First-principles data

In experiments on RhSi on Si, the Schottky barrier for electrons is 0.7 eV ((111) face, n-type Si, polycrystalline metal, I-V) and the Schottky barrier for holes is 0.34 eV (p-type). r2SCAN+rVV10 with HSE06 band edges gives the cubic RhSi (110)/cubic Si (110) contact (remark: this method failed a lab check: a barrier's change between two metals on one substrate) a φBn of 0.69 eV and a φBp of 0.43 eV. r2SCAN+rVV10 predicts that ML SnS₂ supported on VTe₂ has an unrelaxed separation energy per unit area of 0.276 J m-2, an interfacial spacing of 3.396 angstrom, a work function Φ of the contact of 4.825 eV and a vacuum level (VL) shift due to the added sheet of 0.375 eV. r2SCAN+rVV10 with HSE06 band edges gives ML HfS₂ supported on ZrN (100) (remark: this method failed a lab check: a barrier's change between two contacts, against spectra) a φBn of 0.216 eV and a φBp of 1.837 eV. r2SCAN+rVV10 with HSE06 band edges gives Pnna SnWO4(010) on P63/mmc WSe2(0001) a valence band offset (SnWO₄ relative to WSe₂) of -0.36 eV and a conduction band offset (SnWO₄ relative to WSe₂) of 0.00 eV.